Q: What does DFT-r2SCAN give for PbSi2N4 in Cc (remark: doubtful: it includes the strain energy of another functional's geometry)?
A: The ΔEf is -0.25 eV per atom.